Calculated properties

With MS-PBEl, we obtain for a neutral La antisite on the Ca site in CaLa4Te5 [I4/mmm] (50-atom supercell) an electronic density of states near the Fermi level (within about 0.4 eV) of 0.593 states/eV per atom.
Calculations on As-site P (next to 6 Cr and 3 Ti) in TiCrAs [P-62m] (site fraction 1/9) with GGA-PBEsol yield an electronic density of states near the Fermi level (within about 0.4 eV) of 0.695 states/eV per atom.
Calculations on Ti6VSb2 [P-62m] with optB88-vdW yield an electronic density of states near the Fermi level (within about 0.4 eV) of 1.076 states/eV per atom.
Calculations on SrMgNiGa [R3m] with GGA-PBEsol yield an electronic density of states near the Fermi level (within about 0.4 eV) of 0.646 states/eV per atom.
Calculations on Ga-site Pb in MnCu2Ga [P4/mmm] (site fraction 1/8) with r²SCAN yield an electronic density of states near the Fermi level (within about 0.4 eV) of 0.370 states/eV per atom, a spin polarization near the Fermi level of -4.41 %, a net μ_spin per cell of 0.148 μB and a largest atomic spin magnetic moment of 3.729 μB.
Calculations on FeCo3Pt2Ni6 [Immm] with GGA-PBEsol yield an electronic density of states near the Fermi level (within about 0.4 eV) of 1.172 states/eV per atom, a spin polarization near the Fermi level of -57.61 %, a largest atomic spin magnetic moment of 2.780 μB and an E_mix (ref. FePt5Ni6 and FeCo5Ni6, both Immm) of 1.223 meV per atom.
With HSE12, we obtain for Pd-site Ni in PdCu4 [C2/m] (site fraction 1/6) an electronic density of states near the Fermi level (within about 0.4 eV) of 0.226 states/eV per atom.
Calculations on a neutral Co vacancy in CoAgCu4 [P4mm] (54-atom cell) with r2SCAN+rVV10 yield an electronic density of states near the Fermi level (within about 0.4 eV) of 0.417 states/eV per atom, a spin polarization near the Fermi level of -28.72 %, a net μ_spin per cell of 13.98 μB and a largest atomic spin magnetic moment of 1.921 μB.
With LDA, we obtain for Hf substituting for Ti in TiNiAl5 [R3m] (1 in 4) an electronic density of states near the Fermi level (within about 0.4 eV) of 0.529 states/eV per atom.
With HSE12, we obtain for Cu-site Zn in Sc3Cu3SiGe2 [P31m] (site fraction 1/9) an electronic density of states near the Fermi level (within about 0.4 eV) of 0.148 states/eV per atom.
Calculations on Pt-site Ga (next to 6 Pt, 3 Rh and 3 Ru) in Ru3RhPt [P3m1] (doped with 16.7% gallium) with TM yield an electronic density of states near the Fermi level (within about 0.4 eV) of 1.041 states/eV per atom.
With LDA, we obtain for Y2AgGa9 [P4/mmm] an electronic density of states near the Fermi level (within about 0.4 eV) of 0.321 states/eV per atom.
Calculations on Ti3Pd3Si2Ge [P-6] with GGA-PBEsol yield an electronic density of states near the Fermi level (within about 0.4 eV) of 0.637 states/eV per atom and an E_mix (ref. TiPdGe and TiPdSi, both P-62m) of -7.19 meV per atom.
With LDA, we obtain for Rh-site Fe in NbRhNi4 [F-43m] (site fraction 1/4) an electronic density of states near the Fermi level (within about 0.4 eV) of 1.182 states/eV per atom, a spin polarization near the Fermi level of -18.39 %, a net μ_spin per cell of 5.091 μB and a largest atomic spin magnetic moment of 2.794 μB.
Calculations on SrLa3Zn2 [P4/mmm] with HSE yield an electronic density of states near the Fermi level (within about 0.4 eV) of 0.884 states/eV per atom.
Calculations on a neutral Al antisite on the Pt site in RuCo2PtAl4 [R-3m] (32-atom supercell) with HSE yield an electronic density of states near the Fermi level (within about 0.4 eV) of 0.185 states/eV per atom.
With HSE03, we obtain for a neutral vacant Zr site in Zr2Sn [I4/mcm] (24-atom supercell) an electronic density of states near the Fermi level (within about 0.4 eV) of 0.542 states/eV per atom.
With r²SCAN, we obtain for a neutral vacant S site (next to 3 Sn) in WSn3S4Se4 [R3m] (48-atom supercell) an electronic density of states near the Fermi level (within about 0.4 eV) of 0.244 states/eV per atom.
Calculations on Sb-site Sn (site 1 of 3) in Ba2AgZn3Sb4 [P-4m2] (doped with 25% tin) with HSE12s yield an electronic density of states near the Fermi level (within about 0.4 eV) of 0.190 states/eV per atom.
Calculations on Mo-site Sc in majindeite (Mg2Mo3O8) (site fraction 1/6) with vdW-DF2 (remark: doubtful: a label or description may not fit the structure that was computed) yield an electronic density of states near the Fermi level (within about 0.4 eV) of 0.175 states/eV per atom.
With MS1, we obtain for Ti-site vanadium (12-fold site) in Ti3B2 [P4/mbm] (site fraction 1/18) an electronic density of states near the Fermi level (within about 0.4 eV) of 0.893 states/eV per atom.
With r²SCAN, we obtain for a neutral Ni antisite on the Co site (site 1 of 3) in Co3PdNi3 [I4mm] (35-atom supercell) an electronic density of states near the Fermi level (within about 0.4 eV) of 0.971 states/eV per atom, a spin polarization near the Fermi level of -70.17 %, a net μ_spin per cell of 39.98 μB and a largest atomic spin magnetic moment of 2.072 μB.
With r²SCAN, we obtain for Ca2Mg25Sc18Ru9 [Cm] (close pair) an electronic density of states near the Fermi level (within about 0.4 eV) of 0.432 states/eV per atom and a pair association energy (negative favors association) of 0.238 eV.
Calculations on a neutral Ag antisite on the Pt site in CaPt4Ag [F-43m] (24-atom supercell) with rev-vdW-DF2 yield an electronic density of states near the Fermi level (within about 0.4 eV) of 0.554 states/eV per atom.
Calculations on Ge substituting for Si (5-fold site) in La2Pt4CuSi3 [C222] (1 in 9) with GGA-PBEsol yield an electronic density of states near the Fermi level (within about 0.4 eV) of 0.543 states/eV per atom.
With LDA, we obtain for HfIr6Si4 [P-6m2] an electronic density of states near the Fermi level (within about 0.4 eV) of 0.386 states/eV per atom.
With GGA-PBEsol, we obtain for Se-site Br (4-fold site) in Mo6BiSe8 [R-3] (site fraction 1/16) an electronic density of states near the Fermi level (within about 0.4 eV) of 0.363 states/eV per atom.
Calculations on a neutral vacant Ba site in Ba2CaFeO6 [Fm-3m] (30-atom supercell) with r²SCAN yield an electronic density of states near the Fermi level (within about 0.4 eV) of 0.341 states/eV per atom, a spin polarization near the Fermi level of -94.13 % and a largest atomic spin magnetic moment of 2.399 μB.
With r²SCAN, we obtain for ScZrGa4 [F-43m] an electronic density of states near the Fermi level (within about 0.4 eV) of 0.383 states/eV per atom.
With MS2, we obtain for BaSrPd2P2 [P-3m1] an electronic density of states near the Fermi level (within about 0.4 eV) of 0.472 states/eV per atom.
Calculations on a neutral vacant Zn site (site 1 of 2) in Zr5Zn2Sn [Fmmm] (32-atom supercell) with GGA-PBEsol yield an electronic density of states near the Fermi level (within about 0.4 eV) of 1.260 states/eV per atom.
With optB88-vdW, we obtain for La3NTeSe [P21/m] an electronic density of states near the Fermi level (within about 0.4 eV) of 0.443 states/eV per atom.